Q: What does DFT (r2SCAN) give for cubic hafnium mononitride (Fm3̄m) (fully relaxed (110)[11̄0] shear deformation) (remark: past the first instability in r2SCAN)?
A: The shortest Hf-N distance (among the unstrained crystal's neighbours, at the highest stress) is 2.15 Å and the longest Hf-N distance (among the unstrained crystal's neighbours, at the highest stress) is 2.51 Å.